With RPBE, we obtain for MnFe2Si in Fm-3m a net moment of 0.75 μB/atom. Experiment gives it a saturation moment per atom of 0.44 μB (L2_1). With HSE06@PBE, we obtain for rock-salt AgCl in Fm$\bar{3}$m, No. 225 (shear strain of +4.5% between the [001] and [110] directions) a calculated band gap of 2.29 eV. In the lab, unstrained AgCl (Fm-3m) shows a band gap of 3.2 eV (298 K). Calculations on rock-salt PbTe in Fm$\bar{3}$m, No. 225 (+1% biaxial (001) strain at constant perpendicular cell length) with DFT (PBEsol) (remark: doubtful) yield a mean electronic relative permittivity of 29.30 and a long-wavelength refractive index (mean over directions) of 5.413. Measurements on unstrained PbTe (Fm-3m) find an electronic permittivity of 32.8 and a refractive index of 5.5 (infrared). With MACE-MPA-0 (machine-learned potential), we obtain for Mg2CdZnO4 in P4mm (remark: without LO-TO splitting) a top optical phonon of 531 cm-1. With WC, we obtain for Au9InSn2 in P2 (+2.4% biaxial strain in the (001) plane) a density of states within about 0.4 eV of the Fermi level of 0.324 states/eV per atom. Calculations on ordered GeS$_{0.25}$Se$_{0.75}$ in Pm, No. 6 (at 6 gigapascals) with GW (G0W0@PBE) yield a calculated smallest direct gap of 0.902 eV. With DFT (PBEsol), we obtain for Pt$_2$MnGa in Fm$\bar{3}$m, No. 225 a density of states within about 0.2 eV of the Fermi level of 0.518 states/eV per atom, a mean Fermi velocity of 6.037 10⁵ m/s, a spin polarisation near the Fermi level of -18.33 % and a largest spin moment on one atom of 3.671 μB. With PBEsol+D3, we obtain for ordered Na$_{0.5}$Li$_{0.5}$MgF$_3$ in Amm2, No. 38 (biaxially strained by +1% in the (100) plane) a volume of 10.6 Å³/atom.